monoclinic (P21/c) Hf0.5Zr0.5O2 with Al on 3.12% of the cation sites, Gd on 3.12% of the cation sites and compensating vacancies on 1.56% of the O sites, stress-free, one quasi-random Hf15Zr15AlGdO63 cell
functional: r²SCAN+rVV10
effective coordination number around Gd: 6.7
average bond distance of Gd to its bonded neighbors: 2.284 Å
effective coordination number around O: 3.4
average bond distance of O to its bonded neighbors: 2.126 Å